Calculations on Fe5CoPd3Pt (Pmm2) with r2SCAN+rVV10 yield a magnetic moment of 1.89 μB per atom.
With r²SCAN, we obtain for La5NS4 (R-3m) a D(E) averaged from about 0.2 eV below to about 0.2 eV above EF of 0.476 states/eV per atom.
Calculations on TaRhP (001) (Pnma) (10.7 Å thin film) with r²SCAN yield an E_surf of 2.22 J m-2.
With r²SCAN, we obtain for ThCd2 (11-20) (P6/mmm) (7.5 Å thin film) a ⟨dNN⟩ of 3.084 angstrom, a z_max − z_min of the slab's atomic positions of 5.370 angstrom and a closest atom–atom distance of 2.942 angstrom.
With r²SCAN, we obtain for a Cl atom occupying a S lattice site in Ti7As2S2 (Imm2) (site fraction 1/6) a D(E) averaged from about 0.4 eV below to about 0.4 eV above EF of 0.610 states/eV per atom.
With r²SCAN, we obtain for Sr5Ge3 (I4/mcm) (remark: doubtful: the average over energy may be far from the value at the Fermi level itself, and can even change the other way) a D(E) averaged from about 0.4 eV below to about 0.4 eV above EF of 0.462 states/eV per atom.
With r²SCAN, we obtain for a thin film exposing the (100) face of SrMgAg (thickness ≈ 8 Å, indices referred to the ordered cell, Pt substituted for the outermost Ag) (remark: doubtful) a D(E) averaged from about 0.2 eV below to about 0.2 eV above EF of 0.609 states/eV per atom.
Calculations on Bi substituting for S in a sheet of GdSI (1 in 12) with PBEsol yield an E_vac − E_CBM of 5.46 eV.
Calculations on a 2D sheet of vanadium(IV) selenide (VSe2) (P-6m2) (1L) with SCAN+rVV10 yield a max. atomic spin moment ms of 1.155 Bohr magnetons.
With r2SCAN+rVV10, we obtain for a neutral Al-on-Ni antisite (next to 6 Al and 3 Hf) in YHfNi2Al4 (Amm2) (32-atom cell, from the pure elements) a ΔEf of 1.77 eV.
Calculations on a Si atom occupying a P lattice site (next to 3 P) in P2Se (P21/m) (site fraction 1/16) with r2SCAN+D3(BJ) yield an energy of substitution of 0.75 eV.
Calculations on TaSnS4 (C2/m) with HSE06+D3(BJ) yield a theoretical electronic band gap of 0.00 eV.
Calculations on PdPt5B4 (C2) with HSE06 yield a D(E) averaged from about 0.4 eV below to about 0.4 eV above EF of 0.107 states/eV per atom and an E_mix (ref. Pt3B2 and Pd3B2, both R-3c) of -11.94 meV atom⁻¹.
With HSE06, we obtain for FeCo3 (I4/mmm) a magnetic moment of 2.14 μB per atom.
Calculations on the (010) surface of Ba2Au2Sn (Immm) (12.8 Å film) with BEEF-vdW yield a work function φ of 3.40 eV.
With HSE06, we obtain for NiPtBi2 (P-3m1) (remark: doubtful: it includes the strain energy of another functional's geometry) a heat of formation of -0.22 eV per atom.
Calculations on a 2D sheet of YCuMnTe3 (Cmcm) (2L) with r2SCAN+rVV10 yield a magnetic moment of 0.83 μB per atom.
Calculations on Ta2Cr (001) (I4/mmm) (9.7 Å thin film) with HISS yield a D(E) averaged from about 0.2 eV below to about 0.2 eV above EF of 0.337 states/eV per atom.
With r²SCAN, we obtain for MgZnSnO4 (Imma) a cell volume per atom of 11.7 Å^3/atom.
With optB88-vdW, we obtain for CsRbHg3Sn2S8 (P1) a heat of formation of -0.65 eV per atom.
Calculations on a H atom occupying an O lattice site (5-fold site) in lanthanum iron oxide (LaFeO3) (Pnma) (site fraction 1/24) with HSE06 yield a M_tot per cell of 29 Bohr magnetons and a max. atomic spin moment ms of 4.042 Bohr magnetons.
Calculations on Pd5AuAs (P4/mmm) with optB88-vdW yield a D(E) averaged from about 0.4 eV below to about 0.4 eV above EF of 0.544 states/eV per atom.
Calculations on CaLaCuTe3 (001) (P21/m) (9.6 Å thin film) with vdW-DF (remark: doubtful: it includes the strain energy of another functional's geometry) yield an E_surf of 0.33 J m-2.
Calculations on a neutral B antisite on the Fe site in calcite-type iron(III) borate (R-3c) (40-atom simulation cell) with LDA yield a M_tot per cell of 5 Bohr magnetons and a max. atomic spin moment ms of 4.017 Bohr magnetons.